Within HSE06, YScTe2 in P-3m1 is found to have a computed band gap of 0.00 eV.
LaCoO3 (lanthanum cobalt oxide) in R-3c was studied in r2SCAN+U, where its Nv at 300 K equals 8.6e+19 per cm³, its energy spacing of the two uppermost valence bands equals 0.06 eV and its energy offset to the valence-band maximum of the other spin channel equals 0.01 eV.
C14H12CaN2O10 in P-1 was studied in r2SCAN+rVV10, where its mean Bader charge on calcium atoms equals 1.67 e, its mean Bader charge on carbon atoms equals 0.28 e, its mean Bader charge on oxygen atoms equals -0.96 e, its mean Bader charge on nitrogen atoms equals 0.37 e and its mean Bader charge on hydrogen atoms equals 0.27 e.
K2AgPaSe4 (potassium silver protactinium selenide) in P2/m was studied in r2SCAN+rVV10 shifted to the HSE06 gap, where its long-wavelength refractive index equals 2.51, its electronic dielectric constant equals 6.28, its refractive index at 589 nm equals 2.91, its long-wavelength birefringence equals 0.402, its birefringence (λ = 589 nm) equals 1.034 and its threshold energy for direct absorption of 1 per micrometer equals 1.72 eV.
Within r2SCAN, CaMg5Se6 (calcium magnesium selenide) in C2/m is found to have a stiffness matrix element C11 of 120 GPa, a stiffness matrix element C12 of 34.9 GPa, a stiffness matrix element C13 of 34.3 GPa, a stiffness matrix element C22 of 119 GPa, a stiffness matrix element C23 of 33.8 GPa and a stiffness matrix element C33 of 121 GPa.
C13H11Cl2CuN3OS in P-1 was studied in r2SCAN+rVV10 shifted to the HSE06 gap, where its refractive index at 589 nm for light polarized almost perpendicular to the bc plane equals 1.75, its real part of the refractive index at 589 nm with the electric field 33° off the b axis equals 2.01 and its 589 nm refractive index for polarization 51° off the c-axis equals 2.08.
Within r2SCAN, K6BrF5 in C2/m is found to have an electron effective mass for density of states calculations of 0.52 m_e, a Nc at 300 K of 9.4e+18 per cm³, an energy of the next conduction band above the lowest one of 2.46 eV, a hole mass of 12 m_e, a valence-band density-of-states effective mass of 9.9 m_e and a Nv at 300 K of 7.8e+20 per cm³.
Within r2SCAN+rVV10, Cs4AlSbCl12 in P4/mmm is found to have a shortest Al–Cl bond length of 2.35 angstrom, a shortest Sb–Cl bond length of 2.39 angstrom and a shortest Cs–Cl bond length of 3.46 angstrom.
Within r2SCAN+rVV10, Tl3InBr4 (thallium indium bromide) in I4/mmm is found to have a distance to the convex hull of 44 meV per atom, a cohesive energy Ec of 2.81 eV/atom, a mass density of 6.08 g cm⁻³ and a SOC-corrected formation energy of -0.792 eV/atom.
Within r2SCAN, Y2PtAu3Al4 in P-4m2 is found to have an E_form of -0.88 eV/atom.
Within r2SCAN+rVV10, CsAlBr4 in Pnma is found to have a ⟨V_Bader⟩(Cs) of 40.2 Å3, a ⟨V_Bader⟩(Al) of 5.2 Å3 and a ⟨V_Bader⟩(Br) of 43.1 Å3.
Within r2SCAN, LaCu2As2O4Te2 in C2/m is found to have a volume-specific absorption cross-section σ_abs/V of a small sphere in H₂O (400–700 nm) of 10 μm²/μm³ and a volume-specific absorption cross-section σ_abs/V of a small sphere in H₂O (700–1350 nm) of 6.3 μm²/μm³.